Computed values

Crystal  Space group  System  Functional  Calculated band gap [eV]
MnZnGa4O8  F-43m  +1% biaxial strain in the (111) plane  PBEsol  0.44